DFT results

r2SCAN+rVV10 run on polar Pca2₁ phase of Hf0.5Zr0.5O2 with 6.25 cat.% La and Cl on 3.12% of anion sites, no applied stress, random alloy modelled by one Hf15Zr15La2O62Cl2 SQS, single-domain, axis convention: 1 the longest axis, 3 parallel to P on the fluorite-referenced branch finished: electronic (clamped-ion) part of the piezoelectric coefficient e33 = 0.57 C m⁻², ion-relaxation contribution to e33 = -2.08 C m⁻², clamped-ion elastic stiffness C33 = 403 GPa
r2SCAN+rVV10 run on polar o-Hf0.5Zr0.5O2 with 12.5% of the cations replaced by Ti, Hf14Zr14Ti4O64 SQS (one configuration), (111) film, in-plane strain -2% biaxial, single domain, long axis labelled 1, polarization axis labelled 3 with its sense taken from the fluorite parent finished: electronic (clamped-ion) part of the piezoelectric coefficient e33 = 0.67 C m⁻², ion-relaxation contribution to e33 = -2.73 C m⁻², clamped-ion elastic stiffness C33 = 459 GPa
r2SCAN+rVV10 run on polar Pca2₁ phase of Hf0.5Zr0.5O2 with 3.12 cat.% La and H on 1.56% of anion sites, no applied stress, random alloy modelled by one Zr16Hf15LaO63H SQS, single-domain, axis convention: 1 the longest axis, 3 parallel to P on the fluorite-referenced branch finished: electronic (clamped-ion) part of the piezoelectric coefficient e33 = 0.62 C m⁻², ion-relaxation contribution to e33 = -2.17 C m⁻², clamped-ion elastic stiffness C33 = 428 GPa
r2SCAN+rVV10 run on polar orthorhombic (Pca21) ZrO2 with Ce on 12.5% of the cation sites, with the dopants filling adjacent cation planes in turn, normal to the polar phase's a axis, stress-free, Zr28Ce4O64 cell, single domain, axis 1 the long one and 3 along the polarization as counted from fluorite finished: electronic (clamped-ion) part of the piezoelectric coefficient e33 = 0.66 C m⁻², ion-relaxation contribution to e33 = -2.79 C m⁻², clamped-ion elastic stiffness C33 = 405 GPa